Calculated properties

[PBEsol] Ta3VO10 in Pm, at 10 GPa: harmonic mean of the directional hole effective masses = 2.522 m_0
[LDA] rhombohedral MgScGaO4 in No. 160, under biaxial strain of +1.6% in the (0001) plane: harmonic mean of the directional hole effective masses = 1.361 m_0
[PBE] MgZn6Se7 in R3m, +1.6% biaxial strain in the (0001) plane: harmonic mean of the directional hole effective masses = 0.292 m_0, strain energy per atom = 3.885 meV atom⁻¹, mean in-plane stress σ∥ (positive = tensile) = 1.702 GPa
[PBE] ferroelectric LiNbO3 in R3c, -1.2% uniaxial strain along [0001]: harmonic mean of the directional hole effective masses = 1.991 m_0, strain energy per atom = 1.032 meV atom⁻¹, uniaxial stress σ (positive in tension) = -2.262 GPa